Computed values

1. CaCrF6 (R-3m), in the SrCrF6 lattice: r2SCAN mean distance to the nearest neighbour 1.932 Å, mean distance from the Ca site to its 12 nearest neighbours 2.689 Å
2. Cs2GeCl4Br2 (I4/mmm): LDA elastic constant C33 24.22 GPa, elastic constant C44 12.82 GPa, Poisson's ratio (Hill average) 0.282, longitudinal speed of sound in a polycrystal 2.759 km/s, transverse speed of sound in a polycrystal 1.520 km/s, elastic Debye temperature 165.6 K
3. HgAlSbTe (R3m): PET-OMAD-S+D3(BJ) (machine-learned potential) elastic constant C44 15.12 GPa, Poisson's ratio (Hill average) 0.345, longitudinal speed of sound in a polycrystal 3.358 km/s, transverse speed of sound in a polycrystal 1.633 km/s, elastic Debye temperature 175.1 K
4. HfTiC2 (P4/mmm): r2SCAN (remark: doubtful: it includes the strain energy of another functional's geometry) formation energy -1.0 eV per atom